{"compound": "In4Al3GaN2As6", "space_group": "Cm", "method": "r2SCAN", "ρ_calc [g/cc]": 5.195, "average distance from each atom to its closest neighbor [angstrom]": 2.257, "a-axis lattice constant [angstrom]": 11.00, "lattice parameter b [angstrom]": 7.987, "c lattice constant [angstrom]": 7.916, "lattice parameter β (conventional cell) [°]": 90.12}